dimer structure with H3CO–Si(O)(O)–Si–F bonding by Quantum ESPRESSO (PBE, equivalent core) → right-atom Si 2p core level shift 1.21 eV
F–Si(O)(O)–O–Si–OH dimers by Quantum ESPRESSO (PBE, equivalent core) → right-atom Si 2p core level shift 1.96 eV
+0.5%-strained surface with F–Si(NH)–O–Si–F dimers by VASP (PBE, initial state) → right-atom Si 2p core level shift 1.03 eV
H–Si(O)–O–Si–SH dimer by VASP (PBE, initial state) → right-atom Si 2p core level shift 0.84 eV
−1% strained surface of NC–Si–CH2–Si–NH2 dimers by VASP (PBE, half hole) → right-atom Si 2p core level shift 0.63 eV
surface of H3C–Si–CH2–Si–H dimers at an applied strain of +0.5% by Quantum ESPRESSO (PBE, equivalent core) → right-atom Si 2p core level shift 0.47 eV
NC–Si–Si–CN dimers at +1.5% strain by VASP (PBE, half hole) → right-atom Si 2p core level shift 0.49 eV
NC–Si(O)–NH–Si–CCH surface dimer (strain ε = +1%) by VASP (PBE, initial state) → right-atom Si 2p core level shift 0.30 eV
surface of Br–Si–NH–Si–F dimers strained by +2% by r²SCAN ΔSCF with a full core hole → right-atom Si 2p core level shift 1.42 eV